At the HSE06 level, the H<sub>i</sub>–V<sub>Ge</sub> pair in rutile germanium dioxide [P4<sub>2</sub>/mnm, #136] (charge -2, spin 1/2, about Cs symmetry, nucleus: O with 2 Ge at 1.91 to 1.92 Å, with the most spin) shows a net p spin on the atom (in its PAW sphere) of 0.715 electrons. At the BEEF-vdW on rescaled rev-vdW-DF2 geometries level, substitutional C at the Co site 0.1 Å below the Co/Si-terminated CoSi(100) surface (C moves off-site on relaxation) (remark: the same calculation in rev-vdW-DF2 missed its lab check on pure metals; the clean slab may be magnetic) shows a substitution energy (C taken from gaseous CH4 minus 2 H2, Co returned to ferromagnetic solid Co) of 3.60 eV. At the RPBE on rescaled r²SCAN geometries level, an unsupported (110) film with a thickness of 1.05 nm, made of rhodium aluminide (RhAl) [Pm-3m, #221] (5 atomic layers thick, top surface covered by an ordered nitrogen overlayer at 8 atoms nm⁻²) (remark: this method missed its lab check on elements' work functions) shows a work function (mean of the top and bottom faces) of 5.28 eV. According to r²SCAN+rVV10, a freestanding (001)-oriented ZrO<sub>2</sub> thin film 2 cation layers thick, cut from the ferroelectric orthorhombic Pca2_1 phase (polar axis: c, cell area: 27 Å², adsorbed H<sub>2</sub>O: 2 per face, H⁺ moved from positive to negative face: 1) (remark: not checked against measurements) has a change from the bulk in the spacing between cation layers 1 and 2 (counted from the polarization's positive face) of -0.5 %. According to transition-state theory on optB88-vdW//r²SCAN+rVV10, the reaction O-H* + HfCl4 → O-HfCl3* + HCl at a full inhibitor layer of 3-hexyne (bound by hexyne + H* → C6H11*; 2.7 per nm²), less one molecule per cell, on amorphous TiO2 with 4.1 OH per nm² (1.46 nm² cell, gas at 10 Pa) (remark: not checked against measurements; an unconfirmed saddle; one patch of a glass that a learned potential made; the separated products may be too high; with estimated vibrations) has a log10 of the net rate per site in s⁻¹, ignoring competing reactions (150 °C) of -1.2, a log10 of the net rate per site in s⁻¹, ignoring competing reactions (250 °C) of 1.9 and a log10 of the net rate per site in s⁻¹, ignoring competing reactions (350 °C) of 3.7. At the PBEsol level, Gd-substituted wurtzite AlN (33.3% cation-site substitution) ((0001) film, -1% biaxial strain, one Al<sub>32</sub>Gd<sub>16</sub>N<sub>48</sub> SQS) (remark: the same calculation in r2SCAN+rVV10 missed its lab check) shows an electromechanical coupling kt² of 9.0 %. According to RPBE//r²SCAN+rVV10, the etch step *CuBr + *Br → CuBr2(g) (the Cu is an adatom, and takes Br from the terrace) on Cu(100) with 3.9 Br per nm² on its terrace (1.01 nm² cell) (remark: not checked against measurements) has an activation barrier of -0.03 eV and a reverse barrier (from the adsorbed products) of 0.20 eV. According to r²SCAN+rVV10, freestanding BiOCl monolayer with one Bi vacancy (remark: the same atoms are lower as another defect; such values missed their lab check) has a transition level above valence band (0/-1) of 0.33 eV, a transition level below conduction band (0/-1) of 2.87 eV and a transition level relative to the vacuum level (0/-1) of -7.39 eV. According to B2GP-PLYP-D3(BJ)//ωB97X-D3(BJ), the electron-impact fragmentation of SeO<sub>2</sub>Cl<sub>2</sub> gas into the cation SeOCl<sub>2</sub>⁺ and the atomic anion O⁻ (remark: not checked against measurements) has a thermochemical threshold energy at 0 K of 11.73 eV. According to ωB97M-V with measured sublimation enthalpies, the overall ALD reaction RhF<sub>6</sub>(g) + 3 HCHO(g) → Rh(s) + 3 CO(g) + 6 HF(g) (remark: this method missed its lab check) has a reaction enthalpy at 298 K of -10.46 eV. At the B2GP-PLYP-D3(BJ)//ωB97X-D3(BJ) level, the reaction NbBr<sub>5</sub>(g) + e⁻ → NbBr<sub>4</sub>⁻(g) + Br(g) (remark: not checked against measurements) shows a thermochemical threshold energy at 0 K of -0.22 eV. At the LAK on r²SCAN geometries level, a Ga atom (neighbours O at 1.89, 1.90, 1.93, 1.96 and 1.99 Å; nearest metal Ga at 2.94 Å; 4.72 Å from the defect) at an O vacancy (charge +1; the missing O was bonded to 3 Ga; nearest metals Ga at 1.7 Å, Ga at 1.9 Å, Ga at 2.5 Å, Ga at 3.0 Å and Ga at 3.5 Å) in amorphous form of Ga<sub>2</sub>O<sub>3</sub> (remark: a learned potential made the glass; this form is never the stable one in HSE06) shows a net s spin on the atom (in its PAW sphere) of 0.003 electrons, a net p spin on the atom (in its PAW sphere) of 0.004 electrons and a net d spin on the atom (in its PAW sphere) of 0.002 electrons. According to HSE06, P<sub>O</sub> in magnesium oxide (MgO) (N↑ − N↓ equivalent to 0 μB at q = +5 and 1 μB at q = +4) (remark: it has rearranged away from the named sites; one charge is never the lowest (negative U); an unsure charge correction) has a transition level above valence band (+5/+4) of 2.09 eV and a transition level below conduction band (+5/+4) of 4.45 eV. At the LAK + Boltzmann transport with a constant mean free path level, Pt<sub>5</sub>ZnP [P4/mmm, #123] (relaxed using the r2SCAN functional) (remark: not checked against measurements) shows a transverse orbital magnetoresistance Δρ/ρ (averaged over three axes, with field times mean free path at 100 T nm) of 1.5 %, a transverse orbital magnetoresistance Δρ/ρ (averaged over three axes, with field times mean free path at 1000 T nm) of 31 %, a longitudinal orbital magnetoresistance Δρ/ρ (averaged over three axes, with field times mean free path at 100 T nm) of 0.48 % and a longitudinal orbital magnetoresistance Δρ/ρ (averaged over three axes, with field times mean free path at 1000 T nm) of 13 %. According to r²SCAN + SOC + Boltzmann transport with a constant relaxation time, Hf<sub>3</sub>Au<sub>2</sub>Al [Fd-3m, #227] (relaxed using the r2SCAN functional) (remark: the same calculation in r2SCAN missed its lab check on Hall coefficients for a constant mean free path) has an ordinary weak-field Hall coefficient at 295 K (negative if electron-like) of 5.30 ×10⁻¹⁰ m³/C. At the r²SCAN+rVV10 + SOC level, a vacancy of Se beside a vacancy of Se across the layer in free-standing monolayer GeSe (puckered) (remark: the same atoms are lower as another defect; an unsure charge correction; such values missed their lab check) shows a transition level above valence band (-1/-2) of 1.81 eV, a transition level below conduction band (-1/-2) of -0.24 eV and a transition level relative to the vacuum level (-1/-2) of -3.16 eV. According to ωB97M-V//ωB97X-D3(BJ), the gas-phase dissociative ionization e⁻ + PMe2 → PMe + CH3⁺ + 2 e⁻ (remark: not checked against measurements) has a thermochemical threshold energy at 0 K of 12.69 eV. At the transition-state theory on optB88-vdW//r²SCAN+rVV10 level, the reaction [S]* + Hf(NMe2)4 → NMe2* + [S]Hf(NMe2)3* (Hf(NMe2)4 = tetrakis(dimethylamido)hafnium) at a full inhibitor layer of benzenethiol (bound by PhSH → C6H5* + S* + ½ H2; 1.9 per nm²) on pristine Ru(0001) (1.57 nm² supercell, gas pressure 10 Pa) (remark: not checked against measurements; from a constrained structure, not a true saddle; the product can fall back, so it assumes a further step that takes 1 s; with estimated vibrations) shows a log10 of the net rate per site in s⁻¹, ignoring competing reactions (150 °C) of -23.3, a log10 of the net rate per site in s⁻¹, ignoring competing reactions (250 °C) of -22.7 and a log10 of the net rate per site in s⁻¹, ignoring competing reactions (350 °C) of -22.2. At the r²SCAN + T-matrix and Boltzmann transport level, Bi<sub>Si</sub> in zinc blende GeSi [F-43m, #216] (ordered structure, +1 charge state, defect concentration 1×10²⁰ cm⁻³, electron-phonon scattering neglected) (remark: this method missed its lab check on dopants that give free carriers; the real, disordered material conducts heat much less well) shows a mean phonon-defect scattering rate from the mass change alone (0.5 THz) of 0.065 ns⁻¹, a mean phonon-defect scattering rate from the mass change alone (1 THz) of 1.5 ns⁻¹, a mean phonon-defect scattering rate from the mass change alone (1.5 THz) of 17 ns⁻¹, a mean phonon-defect scattering rate from the mass change alone (2 THz) of 230 ns⁻¹, a mean phonon-defect scattering rate from the mass change alone (3 THz) of 55 ns⁻¹ and a mean phonon-defect scattering rate from the mass change alone (4 THz) of 40 ns⁻¹. According to r²SCAN+rVV10//rev-vdW-DF2, the reaction Ir(acac)3* → Ir(acac)2* + acac* on Ir(111) precovered with 3.7 NH per nm² (1.61 nm² cell, acac: acetylacetonate) (remark: the same calculation in rev-vdW-DF2 missed its lab check on clean surfaces' barriers; the search may have missed a lower arrangement of the layer) has an activation barrier from the adsorbed reactant of 1.04 eV and an energy of the transition state relative to the gas-phase reactant of -0.43 eV. At the r²SCAN+rVV10 level, 1,3-dimethylimidazol-2-ylidene adsorbed on α-cristobalite SiO2(101) with 2.4 OSiMe3 and 2.4 OH per nm² (coverage 0.61 per nm², intact) (remark: distant slab atoms move, so it may depend on the cell's size; one of several forms of this termination) shows a deformation energy of the surface of 0.56 eV, a deformation energy of the adsorbate of 0.05 eV, an interaction energy of the deformed adsorbate and surface of -1.70 eV and a nonlocal dispersion term of the adsorption energy of -0.49 eV. At the rev-vdW-DF2//r²SCAN+rVV10 level, the reaction Al* + 3 F* + CH4(g) → Al vacancy + AlF2(CH3)(g) + HF(g) at a top Al atom (originally bonded to 2 O and 2 F) on a-Al<sub>2</sub>O<sub>3</sub> surface, F surface density 7.2 nm⁻² (periodic surface cell, 1.11 nm² in area) (remark: r2SCAN+rVV10 missed its lab check on which materials etch; one patch of a glass that a learned potential made; the surface is metastable, as it has a lower form) shows an overall reaction energy per atom removed of 4.43 eV. At the r2SCAN level, α-titanium aluminum carbide 312 (relaxed using the r2SCAN functional) shows a ballistic conductance per area (across the (0001) plane) of 0.169 ×10¹⁵ S/m², a ballistic conductance per area (across the (10-10) plane) of 0.451 ×10¹⁵ S/m², a ballistic conductance per area (across the (11-20) plane) of 0.436 ×10¹⁵ S/m² and a ballistic conductance per area (across the (10-11) plane) of 0.447 ×10¹⁵ S/m². According to r²SCAN+rVV10//rev-vdW-DF2, Ir(acac)2 adsorbed on Si-terminated IrSi(011) (axes b < a < c) (acac: acetylacetonate) (remark: the same calculation in rev-vdW-DF2 missed its lab check) has a formation energy (against Ir(s), CH4(g), H2O(g) and H2(g)) of 9.34 eV. According to transition-state theory on rev-vdW-DF2//r²SCAN+rVV10, the reaction [C2H3O2]* + Mo(C6H6)2 → [C2H3O2]Mo(C6H6)* + C6H6 at a full inhibitor layer of acetic acid (bound by AcOH → C2H3O2* + ½ H2; 5.6 per nm²) on bare TiN(100) (1.78 nm² cell, gas at 10 Pa) (remark: not checked against measurements; a structure isn't fully relaxed; from a constrained structure, not a true saddle; with estimated vibrations) has a log10 of the net rate per site in s⁻¹, ignoring competing reactions (150 °C) of -40.4, a log10 of the net rate per site in s⁻¹, ignoring competing reactions (250 °C) of -32.7 and a log10 of the net rate per site in s⁻¹, ignoring competing reactions (350 °C) of -27.4. According to harmonic transition-state theory on optB88-vdW//rev-vdW-DF2, the reaction Al(CH3)2Cl* → Al(CH3)2* + Cl* on Al-terminated γ-TiAl(110) precovered with 8.8 Cl per nm² (slab area 1.37 × 10⁻¹⁴ cm² per cell) (remark: the same calculation in rev-vdW-DF2 missed its lab check on clean surfaces' barriers; the barrier may be far too high, as the path may not begin at the reactant's lowest pose; the surface itself rearranges; counts from the reactant's rearranged layer; the search may have missed a lower arrangement of the layer; may include a further rebuilding of the surface; the layer is metastable; getting through the layer probably has a higher barrier; may be too fast, as any rise to the separated fragments isn't counted) has a log10 of the reaction probability per collision from the gas (300 °C, if the layer doesn't block it) of -15.4. At the RPBE on rescaled r²SCAN geometries level, a free-standing 1.17 nm thick (001) film of MoSi2 [I4/mmm] (9 atomic layers, both faces Si-terminated and cut 1.29 Å above the next Mo layer, with 9.7 O atoms/nm² adsorbed in an ordered layer on the top face, 300 K, current along [010]) (remark: not checked against measurements; partly reconstructed from the ideal cut) shows a ballistic conductance per width of 3.71 G₀/nm, a ballistic conductance per cross-sectional area of 0.243 ×10¹⁵ S/m², a ratio to the bulk's ballistic conductance per area of 2.18, a ratio to the bulk's conductivity (at the same constant relaxation time) of 1.57 and a ratio to the clean film's ballistic conductance (along the same crystal direction) of 1.02. According to RPBE//rev-vdW-DF2, MoOF<sub>4</sub>* → MoF<sub>4</sub>* + O* on Mo(321) (remark: it probably has a faster way to split; no saddle, as the path falls straight to the products) has an energy of the proposed path's top above the adsorbed reactant of 0.34 eV and an energy of the proposed path's top relative to the gas-phase reactant of -2.40 eV. According to r²SCAN+rVV10//rev-vdW-DF2, the chlorination of Al(C<sub>2</sub>H<sub>5</sub>)<sub>2</sub>* to Al(C<sub>2</sub>H<sub>5</sub>)<sub>2</sub>Cl* by adsorbed scandocene chloride leaving Cp2Sc* on the Al/Sc-terminated (111) face of Al<sub>3</sub>Sc (remark: this method puts whole depositions too far uphill) has a reaction energy (each species adsorbed separately) of 0.12 eV. According to CCSD(T)//ωB97X-D3(BJ), the gas-phase dissociative ionization e⁻ + BMe2(NSi2H6) → BMe(NSi2H6)⁺ + CH3 + 2 e⁻ (remark: not checked against measurements) has a thermochemical threshold energy at 0 K of 9.79 eV. At the CCSD(T)//ωB97X-D3(BJ) level, the gas-phase ion-pair formation e⁻ + AsH(iPr) → AsH⁻ + iPr⁺ + e⁻ (remark: not checked against measurements) shows a thermochemical threshold energy at 0 K of 8.65 eV. According to r2SCAN, an unsupported (110) film with a thickness of 1.41 nm, made of copper dialuminide (CuAl<sub>2</sub>) [I4/mcm, #140] (13-layer slab, Al-terminated on both sides, outermost Al–Al interlayer spacing 1.35 Å before relaxation) (remark: not checked against measurements) has an excess energy over the bulk crystal (0 K, surplus atoms referred to Al metal) of 0.142 eV/atom and an excess energy per nominal surface area (0 K, surplus atoms referred to Al metal) of 1.12 J/m².